BEEF-vdW on rescaled rev-vdW-DF2 geometries run on Si-terminated TaSi2(10-12) slab with Ni substituted at one Si site 0.4 Å below the surface (remark: the same calculation in rev-vdW-DF2 missed its lab check on pure metals) finished: substitutional formation energy referenced to ferromagnetic solid Ni and to solid Si = 1.04 eV, impurity segregation energy, E(this site) − E(same site type 4.2 Å deep) = 0.02 eV
BEEF-vdW on rescaled rev-vdW-DF2 geometries run on P_Al defect in the topmost plane of the Al-terminated (110) surface of Al3Ti (remark: the same calculation in rev-vdW-DF2 missed its lab check on pure metals) finished: E_subst for P replacing Al, with μ(P) = E(PH3, gas) − (3/2)E(H2, gas) and μ(Al) = E(solid Al) per atom = -1.08 eV, impurity segregation energy, E(this site) − E(same site type 5.4 Å deep) = -0.69 eV
RPBE on rescaled rev-vdW-DF2 geometries run on substitutional F impurity at a lattice site 2.5 Å beneath the (110) surface of Cu (remark: the same calculation in rev-vdW-DF2 missed its lab check on pure metals) finished: energy to replace one copper atom with fluorine, referred to gaseous HF less half a molecule of H2 and to solid copper = 2.00 eV, impurity segregation energy, E(this site) − E(same site type 3.7 Å deep) = -0.08 eV
r2SCAN+rVV10 on rescaled rev-vdW-DF2 geometries run on one oxygen atom incorporated on the molybdenum sublattice of Mo3Si at 0.6 Å below the silicon-terminated (110) face, O shifts off the site during geometry optimization (remark: the same calculation in rev-vdW-DF2 missed its lab check on pure metals; metastable, as the impurity lies lower away from the site) finished: substitution energy of O for Mo (O referenced to gas-phase H2O minus H2, Mo to solid Mo) = 2.15 eV, impurity segregation energy, E(this site) − E(same site type 4.1 Å deep) = -0.79 eV
rev-vdW-DF2 run on substitutional As on the Si site 0.5 Å below the Si/Ti-terminated C54-TiSi2(131) surface, a < b < c setting (remark: this method missed its lab check on pure metals) finished: E_subst for As replacing Si, with μ(As) = E(AsH3, gas) − (3/2)E(H2, gas) and μ(Si) = E(solid Si) per atom = -1.21 eV, impurity segregation energy, E(this site) − E(same site type 4.6 Å deep) = -0.33 eV
rev-vdW-DF2 run on N in place of one Rh atom in the top plane of the stepped Rh(211) surface, N relaxes off the site (remark: this method missed its lab check on pure metals; metastable, as the impurity lies lower away from the site) finished: E_subst for N replacing Rh, with μ(N) = E(NH3, gas) − (3/2)E(H2, gas) and μ(Rh) = E(solid Rh) per atom = 0.78 eV, impurity segregation energy, E(this site) − E(same site type 4.5 Å deep) = -2.76 eV
RPBE on rescaled rev-vdW-DF2 geometries run on Al in place of one Si atom in the top plane of the Si-terminated hexagonal MoSi2(10-11) surface (remark: the same calculation in rev-vdW-DF2 missed its lab check on pure metals) finished: E_sub (Al replacing Si, solid Al and Si as references) = 0.22 eV, impurity segregation energy, E(this site) − E(same site type 4.5 Å deep) = 0.13 eV
r2SCAN+rVV10 on rescaled rev-vdW-DF2 geometries run on one nickel atom incorporated on the niobium sublattice of NbSi2 at 0.7 Å below the silicon-terminated (10-12) face (remark: the same calculation in rev-vdW-DF2 missed its lab check on pure metals) finished: substitutional formation energy referenced to ferromagnetic solid Ni and to solid Nb = 0.93 eV, impurity segregation energy, E(this site) − E(same site type 4.1 Å deep) = -1.74 eV
r2SCAN+rVV10 on rescaled rev-vdW-DF2 geometries run on one molybdenum atom incorporated on the iridium sublattice of IrSi at 0.8 Å below the silicon-terminated (011) face, axes chosen so that b < a < c (remark: the same calculation in rev-vdW-DF2 missed its lab check on pure metals) finished: E_sub (Mo replacing Ir, solid Mo and Ir as references) = 1.67 eV, impurity segregation energy, E(this site) − E(same site type 3.5 Å deep) = 0.21 eV
RPBE on rescaled rev-vdW-DF2 geometries run on Mo in place of one Al atom in the top plane of the Al-terminated γ-TiAl(110) surface, indices of the four-atom cell (remark: the same calculation in rev-vdW-DF2 missed its lab check on pure metals) finished: E_sub (Mo replacing Al, solid Mo and Al as references) = 1.35 eV, impurity segregation energy, E(this site) − E(same site type 5.5 Å deep) = 0.68 eV
RPBE on rescaled rev-vdW-DF2 geometries run on N in place of one Si atom in the top plane of the Si-terminated ZrSi2(021) surface, axes c < a < b, N relaxes off the site (remark: the same calculation in rev-vdW-DF2 missed its lab check on pure metals) finished: E_subst for N replacing Si, with μ(N) = E(NH3, gas) − (3/2)E(H2, gas) and μ(Si) = E(solid Si) per atom = 0.58 eV, impurity segregation energy, E(this site) − E(same site type 5.6 Å deep) = -2.14 eV
rev-vdW-DF2 run on substitutional Br atom in the top layer of W(110), Br shifts off the site during geometry optimization (remark: this method missed its lab check on pure metals) finished: energy to replace one tungsten atom with bromine, referred to gaseous HBr less half a molecule of H2 and to solid tungsten = -0.92 eV, impurity segregation energy, E(this site) − E(same site type 4.4 Å deep) = -5.62 eV
BEEF-vdW on rescaled rev-vdW-DF2 geometries run on stepped Ru(10-15) with one Ru atom at a depth of 2.3 Å replaced by F (remark: the same calculation in rev-vdW-DF2 missed its lab check on pure metals; metastable, as the impurity lies over 1 eV lower away from the site) finished: energy to replace one ruthenium atom with fluorine, referred to gaseous HF less half a molecule of H2 and to solid ruthenium = 3.90 eV, impurity segregation energy, E(this site) − E(same site type 3.9 Å deep) = -0.44 eV
r2SCAN+rVV10 on rescaled rev-vdW-DF2 geometries run on Al-terminated Al3Ta(110) slab with Cu substituted at one Al site 4.0 Å below the surface (remark: the same calculation in rev-vdW-DF2 missed its lab check on pure metals) finished: E_sub (Cu replacing Al, solid Cu and Al as references) = 0.78 eV
RPBE on rescaled rev-vdW-DF2 geometries run on Hf substituting for one Si atom 2.1 Å beneath the Ru/Si-terminated (110) surface of CsCl-type RuSi (remark: the same calculation in rev-vdW-DF2 missed its lab check on pure metals) finished: E_sub (Hf replacing Si, solid Hf and Si as references) = -0.41 eV, impurity segregation energy, E(this site) − E(same site type 4.2 Å deep) = -0.13 eV
r2SCAN+rVV10 on rescaled rev-vdW-DF2 geometries run on stepped Mo(321) with one Mo atom at a depth of 2.3 Å replaced by Hf (remark: the same calculation in rev-vdW-DF2 missed its lab check on pure metals) finished: E_sub (Hf replacing Mo, solid Hf and Mo as references) = -0.46 eV, impurity segregation energy, E(this site) − E(same site type 4.0 Å deep) = 0.00 eV
rev-vdW-DF2 run on one zinc atom incorporated on the scandium sublattice of Al3Sc at 2.6 Å below the Al/Sc-terminated (111) face (remark: this method missed its lab check on pure metals) finished: E_sub (Zn replacing Sc, solid Zn and Sc as references) = 2.24 eV, impurity segregation energy, E(this site) − E(same site type 4.9 Å deep) = -0.54 eV
rev-vdW-DF2 run on Ag in place of one Si atom 0.3 Å below the Ni/Si-terminated NiSi(111) surface, axes b < a < c (remark: this method missed its lab check on pure metals) finished: E_sub (Ag replacing Si, solid Ag and Si as references) = 1.01 eV, impurity segregation energy, E(this site) − E(same site type 4.9 Å deep) = -0.85 eV
r2SCAN+rVV10 on rescaled rev-vdW-DF2 geometries run on Mg_Rh in RhSi(011) (structure type MnP, Si termination, depth 3.3 Å), axes chosen so that b < a < c (remark: the same calculation in rev-vdW-DF2 missed its lab check on pure metals) finished: E_sub (Mg replacing Rh, solid Mg and Rh as references) = 1.85 eV
rev-vdW-DF2 run on Nb in place of one Ir atom 4.4 Å below the Ir(111) surface (remark: this method missed its lab check on pure metals) finished: E_sub (Nb replacing Ir, solid Nb and Ir as references) = -2.07 eV
PBEsol on r2SCAN geometries run on Zr_Ta in a-TaN, average over sites (remark: not checked against measurements; a learned potential made the glass) finished: substitution energy with bulk Zr and bulk Ta as reference states = -0.95 eV
r2SCAN+rVV10 on rescaled rev-vdW-DF2 geometries run on one indium atom incorporated on the nickel sublattice of NiAl at 0.2 Å below the Al/Ni-terminated (110) face, In shifts off the site during geometry optimization (remark: the same calculation in rev-vdW-DF2 missed its lab check on pure metals) finished: incorporation energy of In in place of Ni (In supplied by gaseous InH3 minus 3/2 H2, removed atom added to the ferromagnetic Ni crystal) = -1.81 eV, impurity segregation energy, E(this site) − E(same site type 4.2 Å deep) = -3.08 eV
r2SCAN+rVV10 on rescaled rev-vdW-DF2 geometries run on substitutional N at the Co site 3.0 Å below the Co/Si-terminated CoSi(100) surface, N shifts off the site during geometry optimization (remark: the same calculation in rev-vdW-DF2 missed its lab check on pure metals; the slab may have a lower magnetic state; the clean slab may be magnetic) finished: incorporation energy of N in place of Co (N supplied by gaseous NH3 minus 3/2 H2, removed atom added to the ferromagnetic Co crystal) = 3.61 eV
PBEsol on r2SCAN geometries run on Be_Ta in a-Ta36Si14N50, average over sites (remark: not checked against measurements; a learned potential made the glass; only 1 site gave a value) finished: substitution energy with bulk Be and bulk Ta as reference states = 0.68 eV
r2SCAN+rVV10 on rescaled rev-vdW-DF2 geometries run on Si-terminated PtSi(011) slab with Sn substituted at one Si site 5.1 Å below the surface, axes chosen so that b < a < c (remark: the same calculation in rev-vdW-DF2 missed its lab check on pure metals) finished: substitution energy referenced to solid α-Sn and solid Si = 0.94 eV
BEEF-vdW on rescaled rev-vdW-DF2 geometries run on Si-terminated NiSi2(111) slab with Ti substituted at one Si site 1.4 Å below the surface (remark: the same calculation in rev-vdW-DF2 missed its lab check on pure metals) finished: E_sub (Ti replacing Si, solid Ti and Si as references) = -0.11 eV, impurity segregation energy, E(this site) − E(same site type 4.6 Å deep) = 0.39 eV
rev-vdW-DF2 run on As in place of one N atom 0.8 Å below the N-terminated ε-TaN(10-11) surface, As relaxes off the site (remark: this method missed its lab check on pure metals) finished: substitution energy (As taken from gaseous AsH3 minus 3/2 H2, N returned to gaseous NH3 minus 3/2 H2) = 0.06 eV, impurity segregation energy, E(this site) − E(same site type 4.8 Å deep) = -4.61 eV
r2SCAN+rVV10 on rescaled rev-vdW-DF2 geometries run on Ga substituting for one Al atom at a depth of 2.3 Å in Al-terminated θ-CuAl2(001) (remark: the same calculation in rev-vdW-DF2 missed its lab check on pure metals) finished: E_subst for Ga replacing Al, with μ(Ga) = E(GaH3, gas) − (3/2)E(H2, gas) and μ(Al) = E(solid Al) per atom = -1.31 eV, impurity segregation energy, E(this site) − E(same site type 4.7 Å deep) = 0.00 eV
r2SCAN+rVV10 on rescaled rev-vdW-DF2 geometries run on substitutional F impurity at a lattice site 3.9 Å beneath the (100) surface of Pd (remark: the same calculation in rev-vdW-DF2 missed its lab check on pure metals) finished: energy to replace one palladium atom with fluorine, referred to gaseous HF less half a molecule of H2 and to solid palladium = 2.51 eV
BEEF-vdW on rescaled rev-vdW-DF2 geometries run on S in place of one Ru atom 1.3 Å below the Al-terminated RuAl(100) surface (remark: the same calculation in rev-vdW-DF2 missed its lab check on pure metals; metastable, as the impurity lies over 1 eV lower away from the site) finished: substitution energy of S for Ru (S referenced to gas-phase H2S minus H2, Ru to solid Ru) = 2.04 eV, impurity segregation energy, E(this site) − E(same site type 4.3 Å deep) = 0.34 eV
r²SCAN run on Cu_Ru in a-Ru80P20, average over sites (remark: not checked against measurements; a learned potential made the glass) finished: substitution energy with bulk Cu and bulk Ru as reference states = 0.29 eV
r2SCAN+rVV10 on rescaled rev-vdW-DF2 geometries run on C in place of one Ni atom in the top plane of the ferromagnetic Ni(100) surface, C shifts off the site during geometry optimization (remark: the same calculation in rev-vdW-DF2 missed its lab check on pure metals) finished: E_sub (C vs. CH4(g) − 2 H2(g), Ni vs. FM solid Ni) = 1.93 eV, impurity segregation energy, E(this site) − E(same site type 5.2 Å deep) = -1.63 eV